Computed values

- CaRhSb [No. 62]: r²SCAN density 6.76 g/cm³, signed distance to the hull of all other phases (positive above) 14 meV atom⁻¹, atomization energy per atom 4.25 eV atom⁻¹, density of states at the Fermi level 0.57 per eV per atom
- SnWO4 [No. 198]: the Bethe-Salpeter equation (on r2SCAN's bands) S1 exciton binding energy (BSE) 0.809 eV, energy of the first bright exciton relative to the lowest singlet exciton 0.000 meV, energy spacing from the lowest singlet exciton (S1) to the first nondark one 0.000 meV, total oscillator strength f_tot of the first bright exciton 1.11 per nm³, polarization-maximized oscillator strength of the lowest bright excitonic transition 1.1 per nm³, E(S1) − E(T1) 226.9 meV
- half-Heusler TaIrGe, element: Ge: PBEsol, harmonic lowest Γ-point optical phonon frequency (PBEsol, negative if imaginary) 181 cm^-1, PBEsol wavenumber of the highest mode at q = 0 with no LO-TO correction 209 cm^-1, lowest cell-doubling zone-boundary phonon frequency from PBEsol (imaginary frequencies given as negative) 90 cm^-1, PBEsol frequency of the most unstable phonon mode (negative, or 0 if no mode is unstable) 0 cm^-1, maximum phonon frequency (PBEsol) 245 cm^-1, ⟨ωph⟩ from PBEsol 168 cm^-1
- TlSiP [P-3m1]: optB86b-vdW calculated band-gap energy 0.0 eV